RPA@PBEsol gives CrFe5Pd4 intermetallic (space group Cmmm) (remark: doubtful: it includes the strain energy of another functional's geometry) an energy of mixing from Cr3Pd2 and Fe3Pd2 in the I4/mmm structure of 57.87 meV/atom.